DFT results

When RhPdLa2 (Pm) is calculated with GGA-PBEsol, the average volume per atom is 23.5 Å³ per atom.
We ran HSE on BaSb2P (C2/m) and found that its average volume per atom is 32.2 Å³ per atom.
When MoKCs2BrCl5 (I4mm) is calculated with MACE-MPA-0+D3(BJ) (machine-learned potential), the average volume per atom is 32.6 Å³ per atom.
We ran GGA-PBEsol on Si2GeC2 (Cm) and found that its average volume per atom is 12.2 Å³ per atom.
We ran r²SCAN on Hf5NbIn2 (I4/mmm) and found that its average volume per atom is 21.6 Å³ per atom.
When MgCd3Hf4Pt6 (Pm) is calculated with PET-MAD-S 1.6 (machine-learned potential), the average volume per atom is 19.0 Å³ per atom.
We ran SevenNet-0 (machine-learned potential) on Ni8Ti (I4/mmm) and found that its average volume per atom is 11.0 Å³ per atom.
We ran r²SCAN on EuCuOSe (P4/nmm) and found that its average volume per atom is 17.6 Å³ per atom.
When Mg6CrWN8 (Cm) is calculated with PET-OMat-S+D3(BJ) (machine-learned potential), the average volume per atom is 11.9 Å³ per atom.
We ran HSE on MgSiSbAs (I212121) and found that its average volume per atom is 26.5 Å³ per atom.
When wurtz-stannite GaCd2AgSe4 (Pmn21) is calculated with r²SCAN, the average volume per atom is 26.9 Å³ per atom.
We ran r²SCAN+rVV10 on Cu3Ge (P63/mmc) and found that its average volume per atom is 12.2 Å³ per atom.